Calculated properties

| compound | space group | case | method | formation enthalpy [eV] |
|---|---|---|---|---|
| Hf3CN2 | P21/m | neutral C monovacancy, 24-atom cell, from the pure elements | DFT-r2SCAN | 2.57 |